According to r²SCAN+rVV10, trigonal BeGeN₂ in P3m1 has a heat of formation of -0.47 eV per atom.
At the r²SCAN level, GaSb (100) with a PtGe₂ overlayer shows an interface energy E_int of 0.373 J/m^2.
According to r²SCAN+rVV10, an orthorhombic FeAl₃Si₂ (001)/cubic BaSnO₃ (100) stack has a shortest nearest-neighbor distance across the interface of 1.80 Å and an interfacial dipole shift of 1.32 eV.
According to r²SCAN+rVV10, a hexagonal LaZn₅ (0001)/cubic SiGe (110) stack has a shortest nearest-neighbor distance across the interface of 2.33 Å and an interfacial dipole shift of -0.578 eV.